* zirconium(I) chloride (ZrCl) (space group P-3m1): rev-vdW-DF2 theoretical energy band gap 0.00 eV
* cadmium diiodide (CdI2) (space group P42/nmc): optB86b-vdW D_calc 4.99 g/cm3, energy above the lowest-energy combination of other phases 21 meV/atom; vs experiment: CdI2 (α, hexagonal): density = 5.67 g/cm³ (303 K)
* LaAgO3 (space group Pnma): r2SCAN E_f -1.94 eV atom⁻¹
* KTaSiO5 (space group Cm): PBE0 theoretical energy band gap 5.43 eV
* As4Te3S3 (space group Pc): r2SCAN+rVV10 E_f -0.08 eV atom⁻¹
* Na2PtH4 (space group I4/mmm), temperature: 600, bands: hse06, doping: 21: Boltzmann transport at a constant relaxation time (r2SCAN's bands fitted to HSE06's, without spin-orbit coupling) peak thermoelectric power factor (PF) for holes at 600 K with a constant relaxation time of 10 fs 30.2 μW/(cm K²), best-axis power factor S²σ at optimal hole doping at 600 K for a relaxation time of 10 fs 59.1 μW/(cm K²), peak σS² along the most favourable axis relative to σS² along the least favourable axis at equal p-type doping (600 K) 3.6
* ZrZnGa2 (space group P42/mmc): r2SCAN E_f -0.53 eV atom⁻¹
* Sr3SnSeS3 (space group Cm): a calculation of effective masses (r2SCAN on HSE06's structure, without spin-orbit coupling) average hole effective mass 0.24 mₑ, electron effective mass for density of states calculations 1.01 mₑ, effective electron mass mn* in the direction of lowest mass 0.09 mₑ, largest principal value of the conduction-band effective mass tensor 24.98 mₑ, splitting between the lowest and next conduction bands at the conduction band minimum 0.36 eV, m*_DOS,h 0.71 mₑ